We ran r²SCAN on Pt migration by the vacancy mechanism in TaSi2 (P6222) (on Si's site, paired with a vacancy of Si) (remark: not checked against measurements; activation energies built on it missed their lab check) and found that its diffusion barrier along [001] is 0.95 eV, its E_m (3D), upper bound is 1.01 eV and its peak energy of the highest impurity–vacancy exchange step, measured from the most strongly bound impurity–vacancy pair is 0.95 eV.
When the Ti adatom on Al-terminated Cmmm Al2Ti(110) (ideal cut, lowest-energy termination, with the a axis shorter than b) is calculated with RPBE (remark: the same calculation in r2SCAN missed its lab check on pure metals' adatoms; its lowest form is Ti on Al's site plus Al adatom; a lower path may exist; may not be converged with the cell's size; uses lower magnetic states in which it wasn't relaxed; this ideal face wouldn't be stable in equilibrium), the migration energy barrier transverse to [001] is 1.52 eV, the ΔE_f + ΔE_m for diffusive transport perpendicular to [001], stoichiometric crystal at 300 °C is 2.19 eV and the transition-state energy relative to the unreconstructed defect for migration perpendicular to [001] is 1.33 eV.
We ran RPBE on r²SCAN geometries on Cr diffusion via vacancies in ScAl3 (Pm-3m) (on Al's site, paired with a vacancy of Al) (remark: not checked against measurements; activation energies built on it missed their lab check) and found that its migration energy for three-dimensional diffusion is 1.14 eV and its peak energy of the highest impurity–vacancy exchange step, measured from the most strongly bound impurity–vacancy pair is 1.14 eV.
When the Si adatom on Pd/Si-terminated Fe2P-type Pd2Si(11-21) (top atoms shifted to the lowest form found in the cut's own cell) is calculated with GGA-PBEsol (remark: the same calculation in r2SCAN missed its lab check on pure metals' adatoms; the crystal distorts easily, so it may depend on the cell; the path runs obliquely to this direction), the activation energy for migration along [11-2] is 0.70 eV, the total activation energy of diffusion (E_form + E_mig) in the [11-2] direction, stoichiometric crystal at 300 °C is 1.54 eV, the migration energy barrier transverse to [11-2] is 0.70 eV and the ΔE_f + ΔE_m for diffusive transport perpendicular to [11-2], stoichiometric crystal at 300 °C is 1.54 eV.